Ir/Cl/Si(100)-(2×1) (single Ir adatom, one Cl per dimer atom) by HSE06//r2SCAN+rVV10 (remark: the same calculation in r2SCAN+rVV10 missed its lab check on barriers; the adatom is metastable, as it's lower once it enters or rearranges the surface; it may sink or react before it hops; it lies within the top layers, so is no ordinary adatom) -> second-lowest directional hopping barrier for surface diffusion 1.516 eV